Calculated properties

tetragonal SnGeO4 [P-42_1m, #113] was studied in HSE, where its theoretical minimum direct band gap equals 3.017 eV.

hexagonal KC [P-62m, #189] was studied in DD-PBE0, where its theoretical minimum direct band gap equals 6.881 eV.

Within r2SCANh, Ba4SeTe3 [Pmmm] (-1.6% biaxial strain in the (001) plane) is found to have a theoretical minimum direct band gap of 2.407 eV.

Within GW (G0W0 from r2SCAN), trigonal Cd5ZnS6 [P3m1, #156] is found to have a theoretical minimum direct band gap of 2.181 eV.

Within B3PW91, Cu2GaBTe4 [I-4] (+0.5% uniaxial strain along [100]) is found to have a theoretical minimum direct band gap of 2.091 eV.

Within r2SCANh, tetragonal LiZnAsO4 [I-4, #82] (lattice parameters set to LiZnPO4 values) is found to have a theoretical minimum direct band gap of 5.146 eV.

monoclinic KAgO2 [C2/c, #15] (biaxial ε_∥ = +0.5%, (001) plane) was studied in DD-r2SCANH, where its theoretical minimum direct band gap equals 4.311 eV.

Within WC, tetragonal RbCdPO4 [I-4, #82] is found to have a theoretical minimum direct band gap of 3.534 eV.

rhombohedral Ca2AsPS6 [R3, #146] was studied in HSE06+D3, where its theoretical minimum direct band gap equals 3.561 eV.

Within HSE, monoclinic ScInN2 [C2/m, #12] (under uniaxial strain of +2.4% in the [001] direction) is found to have a theoretical minimum direct band gap of 2.636 eV.

Cd2HgZnSe4 [Cm] (-0.8% biaxial strain in the (001) plane) was studied in B3PW91, where its theoretical minimum direct band gap equals 1.403 eV.

monoclinic K2SnHfSe4 [P2/m, #10] (applied [100]–[010] shear of +1.12%) was studied in HSE, where its theoretical minimum direct band gap equals 0.791 eV.

Within DD-r2SCANH, orthorhombic In3GaP3As [Amm2, #38] (biaxial ε_∥ = +1%, (001) plane) is found to have a theoretical minimum direct band gap of 1.235 eV.

monoclinic Cs4AuCuAs2 [C2/m, #12] (pressurized to 2 GPa) was studied in PBEsol+D3, where its theoretical minimum direct band gap equals 0.856 eV.

Within r²SCAN, monoclinic CaMg5Se6 [C2/m, #12] (biaxial ε_∥ = +0.5%, (100) plane) is found to have a theoretical minimum direct band gap of 3.180 eV.

Within HSE, tetragonal Ga2Te3 [I4_1md, #109] is found to have a theoretical minimum direct band gap of 1.870 eV.